Calculated properties

ordered Ga0.75Al0.25P (space group I2_12_12_1), Pb_{Al}, 1-in-4 replacement | PET-OMat-S (machine-learned potential) | substitution energy: 2.3 eV
Pd9AgBi2 intermetallic (space group P4/mmm), Zn_{Pd} (site 2 of 4), 1-in-18 replacement | DFT-r2SCAN | substitution energy: -0.2 eV